Crystal  Symmetry  System  Theory  Result
Hf2ZrO  Cc  (010) surface  r2SCAN  work function 3.68 eV
MnFeAl  P-3m1  no spin  r2SCAN  density 6.86 g/cm³; cohesive energy 3.65 eV/atom; states at Fermi level 0.754 per eV per atom
Er11Ir4Tl9  Cmmm  -  r2SCAN, with independent particles  film's extinction coefficient k at 365 nm 2.64; film's refractive index n at 365 nm 2.24
DyAlO3  Pnma  -  a thermal average over PBEsol's bands (fitted to HSE06's)  electrons' conductivity mass on HSE06's bands 1.670 mₑ; holes' conductivity mass on HSE06's bands 2.202 mₑ
NdMg3  Fm-3m  -  PBEsol  phonon-limited resistivity at 300 K 20.5 μΩ cm
RbIn5S8  C2/m  -  r2SCAN+rVV10  volume 23.6 Å³ per atom
ZrVO4  I41/a  -  r2SCAN+U  calculated band gap 0.64 eV
RhPt3  I4/mmm  -  OFR2  formation energy -0.02 eV per atom
chalcopyrite LiInTe2  -  -  Boltzmann equation in r2SCAN+rVV10  ratio of the best direction's lattice thermal conductivity to the worst's at 300 K by the Boltzmann equation in r2SCAN 1.32; lattice thermal conductivity in its worst direction at 300 K by the Boltzmann equation in r2SCAN 3.96 W/(m K); mean width of the phonons, as a share of their frequency, in r2SCAN with dispersion forces at 300 K 1.3 %; mean lattice thermal conductivity at 300 K by the Boltzmann equation in r2SCAN 4.39 W/(m K)
(112)-oriented Pr3Sn5 surface  Cmcm  -  r2SCAN  work function 3.97 eV
Fe4GaAl3  Pmmm  -  r2SCAN  magnetic moment 0.00 μB per atom
galaxite (MnAl2O4)  -  -  r2SCAN+U  free path beyond which half of the heat is carried at 300 K by the Boltzmann equation in r2SCAN+U 57.3 nm; share of the heat-carrying phonons' scattering that is by four-phonon collisions at 300 K by the Boltzmann equation in r2SCAN+U 2.9 %
MgPt2Ge  Cmcm  -  r2SCAN+rVV10  density 12.71 g/cm³; energy above competing phases 55 meV/atom; cohesive energy 5.17 eV/atom; states at Fermi level 0.23 per eV per atom
Tb(SH)S  P21/m  -  r2SCAN  density 4.81 g/cm³; energy above competing phases -1 meV/atom
Ba2Cu2O3  C2/m  -  HSE06  formation energy -1.75 eV per atom
Sc4P3S  Cmmm  -  r2SCAN+rVV10  volume 18.4 Å³ per atom
Pb(BF4)Cl  Pmn21  -  r2SCAN+rVV10  shear modulus 18 GPa; Young's modulus 49 GPa
ZrWO4  P2/c  -  r2SCAN  largest atomic moment 0.77 μB; magnetisation 0.00 T; lead of parallel spins over the best other order -6 meV per magnetic atom
Ga4BiSb3  P-43m  -  PBEsol  volume 29.3 Å³ per atom
Ge2Te  Cmcm  -  r2SCAN+D4  magnetic moment 0.00 μB per atom
Y2AuIn  Fm-3m  -  r2SCAN+rVV10  volume 24.6 Å³ per atom
Y2NiIn8  P4/mmm  -  r2SCAN  bulk modulus 68 GPa
ErNi4P2  P42/mnm  -  r2SCAN  bulk modulus 187 GPa
chalcopyrite MgSiP2  I-42d  -  derived from AMSET without the carriers' screening of phonons (r2SCAN's bands fitted to HSE06's, with spin-orbit coupling), and from the phonons' Boltzmann equation (r2SCAN)  peak figure of merit with electrons at 900 K for the lattice scaled from 300 K 0.165